First-principles data

With r2SCAN meta-GGA, we obtain for MgPd7Au4 (space group P4/mmm) (remark: with spin-orbit coupling) a decomposition energy (negative if stable) of 41 meV atom⁻¹.

With r²SCAN+U, we obtain for olivine-type CaCoGeO₄ a formation energy per atom of -2.24 eV atom⁻¹.

Calculations on Ba₆Ni₅O₁₅ (barium nickel oxide) (space group R32, No. 155) with r2SCAN meta-GGA yield a shear modulus μ of 51 GPa and a Young's modulus E of 132 GPa.

With r²SCAN, at 300 K with vibrations, we obtain for CuAg₈ intermetallic (space group I4/mmm, No. 139) a phonon-corrected volume V at 300 K from the r2SCAN meta-GGA of 16.97 A^3/atom.